Calculations on a freestanding sheet of Bi₂Sb₂S₃Te₃ [Cm, monoclinic] (1 layer) with HSE06@PBE yield an electron affinity of 4.4 eV.
Calculations on the (110) K₂NaAlF₆ surface [Fm-3m, cubic] (5.7 Å film) with r2SCAN yield an electron affinity of 1.4 eV.